Simulation summary

According to PBE, gold chromium manganese oxide (AuCr2MnO4) (C2/m, #12) has a V/N of 12 Å^3/atom.
According to PBEsol, ordered SrHf0.5Zr0.5O3 (P4/mmm, #123) has an enthalpy of formation of -3.4 eV/atom.
Measurements on LiTaO3 (R3c) find a smallest direct gap of 4.9 eV (298 K). According to HSE06@PBE, ilmenite-type lithium metatantalate has a computed minimum direct band gap of 6.277 eV.
As measured, unstrained Fe3Pt (Cu3Au (L1_2) type, ordered, Pm-3m) has a saturation moment per atom of 2.2 μB (extrapolated to 0 K, magnetization). At the r2SCAN level, L12-ordered Fe3Pt ((001) plane strained biaxially by -2.4%) shows a magnetic moment per atom of 2.3 μB per atom.